r²SCAN+rVV10 run on RhLa₅Sb₂ in Pnma, No. 62 finished: magnetization = 0.009 T, electron spin polarisation at ε_F = 1 %
r2SCAN run on Zn₂Cu₄Ca₃ in C2/m, No. 12 finished: width of the photon-energy range with hyperbolic dispersion = 0.00 eV, average imaginary part of the interband relative permittivity (800–2500 nm) = 36
r²SCAN+rVV10 run on C28H14Cl2N4 in P-1 finished: mean atoms-in-molecules (AIM) basin volume for C = 9.6 Å3, mean atoms-in-molecules (AIM) basin volume for H = 6.3 Å3, mean atoms-in-molecules (AIM) basin volume for N = 18.5 Å3, mean atoms-in-molecules (AIM) basin volume for Cl = 29.7 Å3
r²SCAN+rVV10 run on FrAs₄O₆Cl in P6/mmm, No. 191 finished: n(Cl 3p) per atom summed over filled states = 5.7, VBM-referenced center of mass of the occupied Cl 3p partial DOS = -0.97 eV
r2SCAN run on Co₃Fe₄ in R3m, No. 160 finished: spectral reflectance R(λ) at 450 nm = 52 %, spectral reflectance R(λ) at 550 nm = 54 %, spectral reflectance R(λ) at 633 nm = 56 %, spectral reflectance R(λ) at 650 nm = 57 %
r²SCAN+U run on Np₂BrCl₅ in Pm, No. 6 finished: average partial charge on neptunium by Bader partitioning = 2.11 e, average partial charge on bromine by Bader partitioning = -0.65 e, average partial charge on chlorine by Bader partitioning = -0.71 e
r2SCAN run on SnIn₂Lu in P4/mmm, No. 123 finished: formation energy from the elements = -0.38 eV atom⁻¹
r²SCAN+rVV10 run on IrLa₆Cl₁₁ in C2/m, No. 12 finished: calculated minimum direct band gap = 0.89 eV, calculated fundamental gap including spin–orbit effects = 0.82 eV